Calculated properties

When the band of the twist of SiH2 bonded to Cl and Ge (one mode per cell) at the reacting site after the step SiH2Cl2(g) → SiH2Cl* + Cl* (at neighbouring atoms of two dimers in one row (bare Ge and bare Ge)) on Si(001)-(2×1) surface terminated with hydrogen except at the reaction site (2.4 nm² per periodic cell) is calculated with r2SCAN+rVV10 (remark: not checked against measurements; this method's intensities are noisy on Si and Ge, and weak ones by twofold or more; the product may have lower forms), the I_IR per cell (E ⊥ surface) is 3.3 km/mol.
When the band of the Si-O stretch of OH bonded to Si (mixed with the Si-O stretch of O bonded to Hf and Si; motion of the slab's own bonds; 2 modes per cell) at the reacting site after the step O-H* + O-Hf(C5H5)(NMe2)2* → (O)2Hf(C5H5)(NMe2)* + HNMe2 (earlier: HfCp(NMe2)3 binds at O-H and loses NMe2 as HNMe2) on amorphous SiO2 with 4.1 OH/nm² (1.5 nm² per periodic cell) is calculated with rev-vdW-DF2 (remark: not checked against measurements; one small patch, and a learned potential made the glass; the product may have lower forms), the I_IR per cell (E ⊥ surface) is 3.1 km/mol.
When the band of the scissor of CH2 bonded to C and N (mixed with the umbrella of CH3 bonded to N; the lower in wavenumber of 2 such; one mode per cell) at the reacting site after the step Hf(NEtMe)4 → Hf(NEtMe)3* + NEtMe* on clean β-Si3N4(0001) surface (1.5 nm² per periodic cell) is calculated with r2SCAN+rVV10 (remark: not checked against measurements; the product may have lower forms), the I_IR per cell (E ⊥ surface) is 0.0 km/mol.
When the band of the torsion of OH bonded to Hf (3 modes per cell) on hydroxylated monoclinic HfO2(-111), with 2.3 terminal OH and 2.3 bridging OH per nm² (1.3 nm² cell) is calculated with r2SCAN+rVV10 (remark: not checked against measurements), the I_IR per cell (E ⊥ surface) is 19 km/mol.
We ran rev-vdW-DF2 on the band of the Mo-F stretch of F bonded to Mo (mixed with the bend of OH bonded to two Al; the lower in wavenumber of 2 such; one mode per cell) at the reacting site before the step O-H* + O-MoF5* → (O)2MoF4* + HF (earlier: MoF6 binds at O-H and loses F as HF) on hydroxylated alpha-Al2O3 (0001) carrying 15.3 × 10¹⁴ bridging OH/cm² (1.4 nm² per periodic cell) (remark: not checked against measurements; less sure, as it couples to atoms that were held) and found that its I_IR per cell (E ⊥ surface) is 15 km/mol.
When the band of the rock of CH3 bonded to N (the 3rd highest in wavenumber of 3 such; 6 modes per cell) at the reacting site after the step Ge-H* + Hf(NMe2)4 → Ge-Hf(NMe2)3* + HNMe2 on (2×1)-reconstructed Ge(100) surface with each dimer atom capped by a single H (1.3 nm² per periodic cell) is calculated with rev-vdW-DF2 (remark: not checked against measurements; the product may have lower forms), the I_IR per cell (E ⊥ surface) is 1.5 km/mol.